First-principles data

Calculations on W4Mo3 (Fmm2) ((001) biaxial strain, ε∥ = -1.5%, ε⊥ = 0) with DFT (PBE) yield a density of states within about 0.2 eV of the Fermi energy of 0.529 states/eV per atom.
Calculations on PdTeSe (P3m1) ((11-20) biaxial strain, ε∥ = +2%, ε⊥ = 0) with PBE+D3(BJ) yield a density of states within about 0.2 eV of the Fermi energy of 0.489 states/eV per atom, an elastic strain energy of 7.387 meV/atom and an average in-plane normal stress (+ tensile, − compressive) of 2.887 GPa.
With DFT (PBE), we obtain for MnLi (Pm-3m) (constrained to the MnV lattice) a density of states within about 0.2 eV of the Fermi energy of 0.919 states/eV per atom, a ⟨vF⟩ of 2.689 10⁵ m/s, a spin polarisation near the Fermi level of -65.65 % and a largest local magnetic moment (spin contribution) of 3.231 μB.
With MS2, we obtain for a 2D form of zirconium(IV) telluride a density of states within about 0.2 eV of the Fermi energy of 0.279 states/eV per atom.
Calculations on copper(II) sulphide (P42/mmc) with SCAN yield a density of states within about 0.2 eV of the Fermi energy of 0.380 states/eV per atom and a ⟨vF⟩ of 6.394 10⁵ m/s.
With DFT (PBE), we obtain for CuGeP2 (I-42d) a density of states within about 0.2 eV of the Fermi energy of 0.518 states/eV per atom.
Calculations on RuVO4 (Cmmm) (constrained to the RuNbO4 lattice) with AM05 yield a density of states within about 0.2 eV of the Fermi energy of 0.903 states/eV per atom, a spin polarisation near the Fermi level of 35.14 % and a largest local magnetic moment (spin contribution) of 0.631 μB.
With DFT (PBE), we obtain for Nb3CN (R3m) (constrained to the Zr3CN lattice) a density of states within about 0.2 eV of the Fermi energy of 0.690 states/eV per atom.
Calculations on NiAs-type MoN (P63/mmc) with DFT (LDA) yield a density of states within about 0.2 eV of the Fermi energy of 0.796 states/eV per atom.
With DFT (LDA), we obtain for BaPbZrNbO6 (Pmm2) a density of states within about 0.2 eV of the Fermi energy of 0.290 states/eV per atom.
Calculations on Ti2AlC MAX phase (P63/mmc) (at 12 GPa) with DFT (r2SCAN) yield a density of states within about 0.2 eV of the Fermi energy of 0.321 states/eV per atom.
With AM05, we obtain for Pt2NiPdGe2Si2 (Pm) a density of states within about 0.2 eV of the Fermi energy of 0.292 states/eV per atom.
With DFT (PBEsol), we obtain for WTiO4 (Cmmm) (+1% strain applied along the [010] axis) a density of states within about 0.2 eV of the Fermi energy of 0.581 states/eV per atom, an elastic strain energy of 1.270 meV/atom and a uniaxial stress (+ tensile, − compressive) of 4.215 GPa.
With DFT (PBE), we obtain for NaPt2 (Fd-3m) (constrained to the NaAg2 lattice) (remark: doubtful) a density of states within about 0.2 eV of the Fermi energy of 0.528 states/eV per atom.
Calculations on TiMo3CN3 (P3m1) (shear strain of +3.38% between the [1-100] and [0001] directions) with AM05 yield a density of states within about 0.2 eV of the Fermi energy of 0.317 states/eV per atom.
Calculations on Ba2HfNbO6 (P4/mmm) with DFT (PBEsol) yield a density of states within about 0.2 eV of the Fermi energy of 0.217 states/eV per atom.